Simulation summary

crystal & case & method & remark & F 1s core-level binding energy (CLBE, from the surface's pre-adsorption vacuum level, aligned to one measured peak) [eV] \\
\hline
aminated m-HfO2(001) (3.8 μ-NH2 nm⁻², 3.8 μ-OH nm⁻²) & F atom (in F5W; bonded to W; accepting an H bond from N, accepting an H bond from O; one of 4 alike) of reacted WF6 (split into F5H2NW (with NH2 from the slab, on Hf and O) and F (on Hf)), adsorbate coverage of 0.95 per nm² & r2SCAN ΔSCF on r2SCAN+rVV10 geometries & its lab check passed, but had no case like this; the surface is metastable, as it has a lower form; other products may be lower & 689.77 \\